Computed values

At the PBEsol+SOC level, SrFeOsO6 (P312) (remark: doubtful) shows a magnetic moment per atom of 0.02 Bohr magnetons per atom.
At the PBEsol+SOC level, a film, in (11-20) orientation, of gadolinium sesquioxide (thickness t ≈ 7 Å) shows a magnetic moment per atom of 2.78 Bohr magnetons per atom.
At the optB86b-vdW+SOC level, a (001)-oriented surface of Np2Se5 (P42/nmc) (thickness t = 5.2 Å) (remark: doubtful: the k-mesh, or the interpolation on it, may be too coarse) shows a magnetic moment per atom of 0.93 Bohr magnetons per atom.
According to r2SCAN+rVV10, the (110) surface of CoCu3Al4 (P4/mmm) (4.1 Å film) has a magnetic moment per atom of 0.15 Bohr magnetons per atom.
At the HISS level, a film, in (001) orientation, of Co3PtNi2 (thickness t ≈ 10 Å) (remark: doubtful: the run may have ended in a false, metastable or unconverged electronic or spin state) shows a magnetic moment per atom of 1.31 Bohr magnetons per atom.
At the BEEF-vdW level, BaMnFeP2 (I-4m2) (remark: doubtful) shows a magnetic moment per atom of 0.21 Bohr magnetons per atom.
According to r2SCAN, Cu3Au-type Ni3In has a magnetic moment per atom of 0.23 Bohr magnetons per atom.
According to EV93, HoSF (P4/nmm) has a magnetic moment per atom of 1.33 Bohr magnetons per atom.
At the PBEsol+SOC level, a 2D form of MnGeCl4 (C2/m) (1L nanosheet) shows a magnetic moment per atom of 0.83 Bohr magnetons per atom.
At the vdW-DF2 level, a (100)-oriented surface of VAlO3 (P21/m) (thickness t = 14.7 Å) (remark: not the ground state) shows a magnetic moment per atom of 0.40 Bohr magnetons per atom.
According to HSE06, the (110) surface of RuIr4Co3 (P4/mmm) (3.7 Å film) has a magnetic moment per atom of 1.29 Bohr magnetons per atom.
At the HSE06 level, a film, in (110) orientation, of ordered W0.5Mo0.5Ge2 (roughly 9 Å in thickness, outermost Mo sites occupied by V) shows a magnetic moment per atom of 0.32 Bohr magnetons per atom.
At the HSEsol level, a (100)-oriented surface of SrFeB (P4/nmm) (thickness t = 9.2 Å) shows a magnetic moment per atom of 0.62 Bohr magnetons per atom.
According to WC, a film, in (110) orientation, of NiFe (t_film ≈ 9 Å, surface ∥ parent {100}_cubic, outermost Fe → Ru) has a magnetic moment per atom of 1.27 Bohr magnetons per atom.
At the r2SCAN level, a film, in (10-10) orientation, of TaCrAlC (roughly 8 angstroms thick, using the ordered phase's crystallographic axes, outermost aluminum atoms replaced by zirconium) shows a magnetic moment per atom of 0.29 Bohr magnetons per atom.
At the PBEsol level, uranous-uranic oxide (P-31m) shows a magnetic moment per atom of 0.18 Bohr magnetons per atom.